r²SCAN run on alpha-quartz silicon(IV) oxide, (C_O–Naᵢ) defect complex, charge -1, C1 symmetry finished: mean distance from C to 3 Si neighbours (for the defect's C) = 1.750 Å, net spin moment = 0 μB